Simulation summary

LiMnMo2O8 [C2/m] was studied in r2SCAN+U, where its formation energy per atom equals -2.0 eV per atom. Li5Cu3S4 [P-43m] was studied in r2SCANh, where its formation energy per atom equals -1.1 eV per atom. Within r2SCAN+rVV10, SrNiN [Pnma] is found to have a formation energy per atom of -0.6 eV per atom. Within r2SCAN0, Si2O3(SO4) [C2] is found to have a formation energy per atom of -2.3 eV per atom. Li2Fe2O5 [C2/m] was studied in r2SCAN+U, where its formation energy per atom equals -1.6 eV per atom. HfBe2 [I4_1/amd] was studied in r2SCAN, where its formation energy per atom equals -0.1 eV per atom. Within r2SCAN+U, Mg4Mn2TiO8 [I4/mmm] is found to have a formation energy per atom of -2.8 eV per atom. Li5Lu5Mg2O12 [P4_2/nmc] was studied in r2SCANh, where its formation energy per atom equals -3.1 eV per atom.